We ran r2SCAN on FeMgO<sub>2</sub> in I4<sub>1</sub>/amd and found that its bulk modulus is 174 GPa. We ran r2SCAN on the (112) face of BiPb<sub>3</sub>Cd<sub>2</sub> in I4<sub>1</sub>/amd and found that its vacuum work function is 3.89 eV. We ran HSE06 on Th<sub>2</sub>GeSi<sub>3</sub> in Imm2 and found that its volumetric mass density is 8.17 g/cm^3 and its E<sub>hull</sub> (compound itself excluded from the hull) is 61 meV per atom. We ran HSE06 on KSbS<sub>2</sub> in R-3 and found that its volume per atom is 31.5 Å^3/atom. When W<sub>2</sub>Y<sub>2</sub>La<sub>2</sub>CaO<sub>12</sub> in C2/m is calculated with r2SCAN, the volume per atom is 14.2 Å^3/atom. When the (010) surface of TaW2CoB3 in Cmcm is calculated with r2SCAN, the surface energy γ is 3.60 J m-2. We ran r2SCAN on AlGa<sub>7</sub>O<sub>12</sub> in P-1 and found that its shear modulus μ is 84 GPa and its Young's modulus is 218 GPa. We ran r²SCAN+rVV10 on Zn<sub>3</sub>Sr<sub>3</sub>Te<sub>2</sub>O<sub>12</sub> in Ia-3d and found that its calculated VBM–CBM gap is 2.91 eV. We ran r2SCAN on AuTa<sub>14</sub>S<sub>2</sub> in R-3 and found that its formation energy is -0.29 eV per atom. When AgAsS in Pnma is calculated with r2SCAN, the magnetization M is 0.00 μ_B/atom. We ran r2SCAN on neutral V<sub>O</sub> in Nb<sub>7</sub>Ba<sub>8</sub>O<sub>24</sub> in P3m1 and found that its vacancy-induced change in total magnetic moment is 0.94 μB. We ran HSE06 on SnMgRb<sub>2</sub>S<sub>4</sub> in I-42m and found that its calculated VBM–CBM gap is 3.60 eV. We ran RPBE against the same structure relaxed again on PtTe in P6<sub>3</sub>/mmc (compare: structure) and found that its RPBE energy relative to the lower-energy structure reported for its trial is 150 meV per atom. We ran DD-r²SCANH with spin-orbit coupling on Mo<sub>3</sub>CrLi<sub>4</sub>Cs<sub>4</sub>O<sub>16</sub> in P-43m and found that its calculated VBM–CBM gap is 7.02 eV. We ran r2SCAN on the (10-2) surface of SnGeO4 in P21/c and found that its surface energy γ is 1.46 J m-2. When PdGeTe<sub>3</sub> in R-3m (non-spin-polarized) is calculated with r²SCAN+rVV10, the volume per atom is 25.9 Å^3/atom. We ran r²SCAN+rVV10 on the (11-1) face of Zn<sub>2</sub>SbN<sub>3</sub> (zinc antimony nitride) in C2/m and found that its surface energy γ is 1.44 J m-2. When interstitial H in Fe5GeSi2 in Cmcm is calculated with r2SCAN, the binding energy (BE) of one additional H atom is -0.25 eV, the volume occupied by a single inserted H atom is -1.7 Å^3, the change in total cell magnetisation on addition of one hydrogen atom is 1.87 μB and the loss of net moment upon insertion of a single hydrogen atom is -1.87 μB. When Ta<sub>10</sub>Te<sub>5</sub>Se<sub>14</sub> in R3 is calculated with r²SCAN+rVV10 (remark: the magnetic order is undecided), the magnetization M is 0.00 μ_B/atom. When Mn2FeRh3 in P-3m1 is calculated with r2SCAN, the bulk modulus is 198 GPa. When zinc-blende GaN in F-43m is calculated with HSE06+D3, the magnetization M is 0.00 μ_B/atom. When MgZnO2 in I41/amd is calculated with r2SCAN, the volume per atom is 9.5 Å^3/atom. When Cl<sub>Se</sub> in Bi<sub>4</sub>As<sub>2</sub>Se<sub>3</sub> in P-3m1 is calculated with a hydrogen-like model (on r²SCAN+rVV10's band mass) (remark: a hydrogen-like estimate), the deepest defect transition level, from the nearer of the VBM and CBM is 0.00 eV and the Cl donor ionization energy is 0.00 eV. We ran r2SCAN on BiPd<sub>5</sub> in C2/m and found that its magnetization M is 0.00 μ_B/atom. We ran r2SCAN on Pd4AgHg3 in Cmmm (remark: −0.97 eV on another face) and found that its E<sub>ad</sub> of S using r²SCAN is -0.66 eV. When the (011) face of In<sub>7</sub>AuY<sub>8</sub>O<sub>24</sub> in P-1 is calculated with r2SCAN, the surface energy γ is 1.22 J m-2. When the (010) face of Zn<sub>2</sub>PbAg<sub>3</sub>O<sub>6</sub> in C2/m is calculated with r2SCAN, the vacuum work function is 5.90 eV. When Zn5Te4Se in P21 is calculated with r2SCAN, the volume per atom is 27.3 Å^3/atom. We ran r2SCAN on the (10-12) face of TaMgAs<sub>2</sub> in P6<sub>3</sub>/mmc and found that its surface energy γ is 1.08 J m-2. When ZnGa2SnN4 in Pc is calculated with r²SCAN+rVV10, the formation energy is -0.43 eV per atom. When OsKO<sub>3</sub> in Cmmm is calculated with r2SCAN, the volume per atom is 12.6 Å^3/atom. When H-type lanthanum disilicate is calculated with r2SCAN, the shear modulus μ is 46 GPa and the Young's modulus is 117 GPa.